crystal & space group & case & method & remark & result \\
\hline
Mg3MoN4 & C2/m & neutral Mg vacancy (site 2 of 2), 48-atom cell & DFT-PBEsol & doubtful: the moment doesn't fit the electron count, so bands are partly filled on this k-mesh & total magnetization of the cell 1.633 μB; largest local spin magnetic moment μ_spin 0.181 μB \\
SrSnSeTe & Pmm2 & neutral Sn-on-Te antisite, 32-atom cell & MS1 & doubtful: the moment doesn't fit the electron count, so bands are partly filled on this k-mesh & total magnetization of the cell 0.999 μB; largest local spin magnetic moment μ_spin 0.353 μB \\
LuScTa2O8 & C2 & neutral Ta vacancy (site 1 of 2), 24-atom cell & DFT-r2SCAN & - & total magnetization of the cell 5 μB; largest local spin magnetic moment μ_spin 1.059 μB \\
Hf3S3Se2Te & - & neutral S vacancy in a sheet, 36-atom cell & DFT-HSE06 & doubtful & total magnetization of the cell 0.000 μB \\
Ni2B2ClF9 & P1 & dopants close together & r²SCAN+rVV10 & not the ground state & total magnetization of the cell 8 μB; largest local spin magnetic moment μ_spin 1.774 μB; energy of the pair relative to the two isolated defects 0.780 eV \\
Sb2Se2Te & R-3m & Ni_Sb, 1/26 substitution & BEEF-vdW & - & total magnetization of the cell 1.002 μB; largest local spin magnetic moment μ_spin 0.612 μB \\
Pb3SnS4 & Amm2 & neutral Sn-on-S antisite (next to 3 Pb and 2 Sn), 24-atom cell & DFT-HSE06 & doubtful: the moment doesn't fit the electron count, so bands are partly filled on this k-mesh & total magnetization of the cell 1.25 μB; largest local spin magnetic moment μ_spin 0.235 μB \\
eulytite (Bi4Si3O12) & - & Nb_Bi, 1/8 substitution & DFT (LDA) & - & total magnetization of the cell 2 μB; largest local spin magnetic moment μ_spin 0.844 μB \\